wurtzite GaN, F interstitial adjacent to N-site P, lowest-energy structure taken separately for each charge | r²SCAN (remark: not checked against measurements) | algebraically smallest eigenvalue of P<sub>ij</sub>, the elastic dipole tensor, in the +3 charge state with E<sub>F</sub> at the valence-band edge (positive if the crystal expands): 19.4 eV | second-largest principal value of the elastic dipole tensor P<sub>ij</sub> at q = +3 with the Fermi level at the valence band edge (positive sign for expansion): 33.9 eV | maximum principal elastic dipole, charge +3, E<sub>F</sub> − E<sub>VBM</sub> = 0 (positive for expansion): 46.0 eV
wurtzite AlN (space group P6<sub>3</sub>mc), Al-site Pd, lowest-energy structure taken separately for each charge | DD-r2SCAN (remark: not checked against measurements) | minimum principal component of the elastic dipole tensor for q = 0 (positive = expansive): 9.4 eV | P<sub>2</sub> (q = 0), elastic dipole tensor eigenvalue with P<sub>1</sub> ≤ P<sub>2</sub> ≤ P<sub>3</sub> (positive for expansion): 9.4 eV | P<sub>1</sub> in the 0 charge state (elastic dipole principal values ordered P<sub>1</sub> ≥ P<sub>2</sub> ≥ P<sub>3</sub>, positive for dilatation of the crystal): 10.1 eV
4H-SiC, K interstitial, in the lowest-lying minimum on its diffusion path | HSE06 (remark: depends on the cell's size; not checked against measurements) | algebraically smallest eigenvalue of P<sub>ij</sub>, the elastic dipole tensor, in the +1 charge state with E<sub>F</sub> at the valence-band edge (positive if the crystal expands): 17.5 eV | second-largest principal value of the elastic dipole tensor P<sub>ij</sub> at q = +1 with the Fermi level at the valence band edge (positive sign for expansion): 17.5 eV | maximum principal elastic dipole, charge +1, E<sub>F</sub> − E<sub>VBM</sub> = 0 (positive for expansion): 49.9 eV
monoclinic HfO<sub>2</sub>, vacant O site adjacent to Hf-site Sn, lowest-energy structure taken separately for each charge | DD-r2SCAN (remark: not checked against measurements) | minimum principal component of the elastic dipole tensor for q = 0 (positive = expansive): -4.2 eV | P<sub>2</sub> (q = 0), elastic dipole tensor eigenvalue with P<sub>1</sub> ≤ P<sub>2</sub> ≤ P<sub>3</sub> (positive for expansion): -0.1 eV | P<sub>1</sub> in the 0 charge state (elastic dipole principal values ordered P<sub>1</sub> ≥ P<sub>2</sub> ≥ P<sub>3</sub>, positive for dilatation of the crystal): 1.9 eV
hcp Co (space group P6<sub>3</sub>/mmc), substitutional Ag impurity | RPBE (remark: this method missed its lab check) | lowest principal elastic dipole moment (positive sign: defect expands the lattice): 8.6 eV | second-largest principal component of the elastic dipole tensor (positive if the defect expands the lattice): 8.8 eV | P<sub>1</sub> (elastic dipole principal values ordered P<sub>1</sub> ≥ P<sub>2</sub> ≥ P<sub>3</sub>, positive for dilatation of the crystal): 8.8 eV
zinc-blende BN, F interstitial, in the lowest-lying minimum on its diffusion path | r²SCAN (remark: depends on the cell's size; not checked against measurements) | algebraically smallest eigenvalue of P<sub>ij</sub>, the elastic dipole tensor, in the +1 charge state with E<sub>F</sub> at the valence-band edge (positive if the crystal expands): 9.4 eV | second-largest principal value of the elastic dipole tensor P<sub>ij</sub> at q = +1 with the Fermi level at the valence band edge (positive sign for expansion): 12.4 eV | maximum principal elastic dipole, charge +1, E<sub>F</sub> − E<sub>VBM</sub> = 0 (positive for expansion): 55.9 eV
rock-salt TiN (space group Fm-3m), Ti-site Pt | RPBE (remark: not checked against measurements) | lowest principal elastic dipole moment (positive sign: defect expands the lattice): 10.3 eV | second-largest principal component of the elastic dipole tensor (positive if the defect expands the lattice): 10.3 eV | P<sub>1</sub> (elastic dipole principal values ordered P<sub>1</sub> ≥ P<sub>2</sub> ≥ P<sub>3</sub>, positive for dilatation of the crystal): 14.8 eV
ZnGaInO<sub>4</sub> (space group P2/m), Ga-site Hf, no cation disorder, lowest-energy defect geometry at each charge | HSE06 (remark: not checked against measurements) | algebraically smallest eigenvalue of P<sub>ij</sub>, the elastic dipole tensor, in the +1 charge state with E<sub>F</sub> at the valence-band edge (positive if the crystal expands): 8.0 eV | second-largest principal value of the elastic dipole tensor P<sub>ij</sub> at q = +1 with the Fermi level at the valence band edge (positive sign for expansion): 8.1 eV | maximum principal elastic dipole, charge +1, E<sub>F</sub> − E<sub>VBM</sub> = 0 (positive for expansion): 15.9 eV
zircon-type ZrSiO<sub>4</sub>, vacant Si site, lowest-energy structure taken separately for each charge | HSEsol (remark: the same atoms are lower as another defect; a doubtful state; the supercell may bias an open shell's anisotropy; not checked against measurements) | minimum principal component of the elastic dipole tensor for q = 0 (positive = expansive): -3.0 eV | P<sub>2</sub> (q = 0), elastic dipole tensor eigenvalue with P<sub>1</sub> ≤ P<sub>2</sub> ≤ P<sub>3</sub> (positive for expansion): 6.7 eV | P<sub>1</sub> in the 0 charge state (elastic dipole principal values ordered P<sub>1</sub> ≥ P<sub>2</sub> ≥ P<sub>3</sub>, positive for dilatation of the crystal): 12.6 eV
β-Ga<sub>2</sub>O<sub>3</sub>, Ga-site Ti adjacent to O-site N, lowest-energy structure taken separately for each charge | HSE06 (remark: the pair may not be bound; the supercell may bias an open shell's anisotropy; not checked against measurements) | algebraically smallest eigenvalue of P<sub>ij</sub>, the elastic dipole tensor, in the +1 charge state with E<sub>F</sub> at the valence-band edge (positive if the crystal expands): 1.6 eV | second-largest principal value of the elastic dipole tensor P<sub>ij</sub> at q = +1 with the Fermi level at the valence band edge (positive sign for expansion): 4.7 eV | maximum principal elastic dipole, charge +1, E<sub>F</sub> − E<sub>VBM</sub> = 0 (positive for expansion): 4.8 eV
C (space group Fd-3m), substitutional Cu impurity, lowest-energy structure taken separately for each charge | r²SCAN | algebraically smallest eigenvalue of P<sub>ij</sub>, the elastic dipole tensor, in the -1 charge state with E<sub>F</sub> at the valence-band edge (positive if the crystal expands): 21.3 eV | second-largest principal value of the elastic dipole tensor P<sub>ij</sub> at q = -1 with the Fermi level at the valence band edge (positive sign for expansion): 21.5 eV | maximum principal elastic dipole, charge -1, E<sub>F</sub> − E<sub>VBM</sub> = 0 (positive for expansion): 35.9 eV
monoclinic ZrO<sub>2</sub> (space group P2<sub>1</sub>/c), Zr-site Ca, lowest-energy structure taken separately for each charge | HSE06 (remark: a doubtful state; not checked against measurements) | minimum principal component of the elastic dipole tensor for q = 0 (positive = expansive): -0.9 eV | P<sub>2</sub> (q = 0), elastic dipole tensor eigenvalue with P<sub>1</sub> ≤ P<sub>2</sub> ≤ P<sub>3</sub> (positive for expansion): 8.9 eV | P<sub>1</sub> in the 0 charge state (elastic dipole principal values ordered P<sub>1</sub> ≥ P<sub>2</sub> ≥ P<sub>3</sub>, positive for dilatation of the crystal): 15.8 eV
bixbyite In<sub>2</sub>O<sub>3</sub>, In-site Ni, lowest-energy structure taken separately for each charge | DD-r2SCAN (remark: the supercell may bias an open shell's anisotropy; not checked against measurements) | minimum principal component of the elastic dipole tensor for q = 0 (positive = expansive): -14.2 eV | P<sub>2</sub> (q = 0), elastic dipole tensor eigenvalue with P<sub>1</sub> ≤ P<sub>2</sub> ≤ P<sub>3</sub> (positive for expansion): -10.1 eV | P<sub>1</sub> in the 0 charge state (elastic dipole principal values ordered P<sub>1</sub> ≥ P<sub>2</sub> ≥ P<sub>3</sub>, positive for dilatation of the crystal): -8.0 eV
α-Al<sub>2</sub>O<sub>3</sub>, Al-site Na, lowest-energy structure taken separately for each charge | DD-r2SCAN (remark: the supercell may bias an open shell's anisotropy; not checked against measurements) | algebraically smallest eigenvalue of P<sub>ij</sub>, the elastic dipole tensor, in the -1 charge state with E<sub>F</sub> at the valence-band edge (positive if the crystal expands): 9.7 eV | second-largest principal value of the elastic dipole tensor P<sub>ij</sub> at q = -1 with the Fermi level at the valence band edge (positive sign for expansion): 16.6 eV | maximum principal elastic dipole, charge -1, E<sub>F</sub> − E<sub>VBM</sub> = 0 (positive for expansion): 21.2 eV
fcc Au, vacancy adjacent to a substitutional Ti impurity, in the lowest-lying minimum on its diffusion path | PBEsol (remark: this method missed its lab check) | lowest principal elastic dipole moment (positive sign: defect expands the lattice): -9.6 eV | second-largest principal component of the elastic dipole tensor (positive if the defect expands the lattice): -9.3 eV | P<sub>1</sub> (elastic dipole principal values ordered P<sub>1</sub> ≥ P<sub>2</sub> ≥ P<sub>3</sub>, positive for dilatation of the crystal): -9.3 eV
c-Si, In interstitial, in the lowest-lying minimum on its diffusion path | r²SCAN (remark: a rival form or path lies close; this method missed its lab check) | algebraically smallest eigenvalue of P<sub>ij</sub>, the elastic dipole tensor, in the +1 charge state with E<sub>F</sub> at the valence-band edge (positive if the crystal expands): 9.4 eV | second-largest principal value of the elastic dipole tensor P<sub>ij</sub> at q = +1 with the Fermi level at the valence band edge (positive sign for expansion): 9.4 eV | maximum principal elastic dipole, charge +1, E<sub>F</sub> − E<sub>VBM</sub> = 0 (positive for expansion): 19.0 eV
zinc-blende Si<sub>0.5</sub>Ge<sub>0.5</sub> (space group F-43m), Si-site Pd, ordered alloy, ground-state structure in each charge state | r²SCAN (remark: the spin is unsure; not checked against measurements) | algebraically smallest eigenvalue of P<sub>ij</sub>, the elastic dipole tensor, in the -1 charge state with E<sub>F</sub> at the valence-band edge (positive if the crystal expands): -6.1 eV | second-largest principal value of the elastic dipole tensor P<sub>ij</sub> at q = -1 with the Fermi level at the valence band edge (positive sign for expansion): -0.9 eV | maximum principal elastic dipole, charge -1, E<sub>F</sub> − E<sub>VBM</sub> = 0 (positive for expansion): 8.7 eV
MgO (space group Fm-3m), vacant Mg site adjacent to Mg-site Al, in the lowest-lying minimum on its diffusion path | HSE06 (remark: a rival form or path lies close; not checked against measurements) | algebraically smallest eigenvalue of P<sub>ij</sub>, the elastic dipole tensor, in the -1 charge state with E<sub>F</sub> at the valence-band edge (positive if the crystal expands): -1.7 eV | second-largest principal value of the elastic dipole tensor P<sub>ij</sub> at q = -1 with the Fermi level at the valence band edge (positive sign for expansion): -1.7 eV | maximum principal elastic dipole, charge -1, E<sub>F</sub> − E<sub>VBM</sub> = 0 (positive for expansion): -0.4 eV
low quartz (SiO<sub>2</sub>), O-site Te, lowest-energy structure taken separately for each charge | DD-r2SCAN (remark: the supercell may bias an open shell's anisotropy; not checked against measurements) | algebraically smallest eigenvalue of P<sub>ij</sub>, the elastic dipole tensor, in the +1 charge state with E<sub>F</sub> at the valence-band edge (positive if the crystal expands): 3.3 eV | second-largest principal value of the elastic dipole tensor P<sub>ij</sub> at q = +1 with the Fermi level at the valence band edge (positive sign for expansion): 6.5 eV | maximum principal elastic dipole, charge +1, E<sub>F</sub> − E<sub>VBM</sub> = 0 (positive for expansion): 16.1 eV
argutite (GeO<sub>2</sub>), H interstitial adjacent to Ge-site As, lowest-energy structure taken separately for each charge | DD-r2SCAN (remark: the pair may not be bound; not checked against measurements) | algebraically smallest eigenvalue of P<sub>ij</sub>, the elastic dipole tensor, in the +2 charge state with E<sub>F</sub> at the valence-band edge (positive if the crystal expands): 1.6 eV | second-largest principal value of the elastic dipole tensor P<sub>ij</sub> at q = +2 with the Fermi level at the valence band edge (positive sign for expansion): 2.5 eV | maximum principal elastic dipole, charge +2, E<sub>F</sub> − E<sub>VBM</sub> = 0 (positive for expansion): 9.0 eV
L12 ScAl<sub>3</sub> (space group Pm-3m), vacant Al site | PBEsol (remark: not checked against measurements) | lowest principal elastic dipole moment (positive sign: defect expands the lattice): -1.2 eV | second-largest principal component of the elastic dipole tensor (positive if the defect expands the lattice): -1.2 eV | P<sub>1</sub> (elastic dipole principal values ordered P<sub>1</sub> ≥ P<sub>2</sub> ≥ P<sub>3</sub>, positive for dilatation of the crystal): -0.1 eV
A-La<sub>2</sub>O<sub>3</sub>, H interstitial adjacent to O-site N, lowest-energy structure taken separately for each charge | DD-r2SCAN (remark: the pair may not be bound; not checked against measurements) | algebraically smallest eigenvalue of P<sub>ij</sub>, the elastic dipole tensor, in the -2 charge state with E<sub>F</sub> at the valence-band edge (positive if the crystal expands): 4.0 eV | second-largest principal value of the elastic dipole tensor P<sub>ij</sub> at q = -2 with the Fermi level at the valence band edge (positive sign for expansion): 9.0 eV | maximum principal elastic dipole, charge -2, E<sub>F</sub> − E<sub>VBM</sub> = 0 (positive for expansion): 9.0 eV
Cu2O (space group Pn-3m), Mg on Cu's site, in its lowest form at each charge | DD-r2SCAN (remark: the supercell may bias an open shell's anisotropy; not checked against measurements) | minimum principal component of the elastic dipole tensor for q = 0 (positive = expansive): -8.9 eV | P<sub>2</sub> (q = 0), elastic dipole tensor eigenvalue with P<sub>1</sub> ≤ P<sub>2</sub> ≤ P<sub>3</sub> (positive for expansion): -8.3 eV | P<sub>1</sub> in the 0 charge state (elastic dipole principal values ordered P<sub>1</sub> ≥ P<sub>2</sub> ≥ P<sub>3</sub>, positive for dilatation of the crystal): -6.1 eV
cubic Y<sub>2</sub>O<sub>3</sub>, vacant O site adjacent to O-site N, lowest-energy structure taken separately for each charge | DD-r2SCAN (remark: not checked against measurements) | algebraically smallest eigenvalue of P<sub>ij</sub>, the elastic dipole tensor, in the -1 charge state with E<sub>F</sub> at the valence-band edge (positive if the crystal expands): 3.6 eV | second-largest principal value of the elastic dipole tensor P<sub>ij</sub> at q = -1 with the Fermi level at the valence band edge (positive sign for expansion): 4.7 eV | maximum principal elastic dipole, charge -1, E<sub>F</sub> − E<sub>VBM</sub> = 0 (positive for expansion): 7.2 eV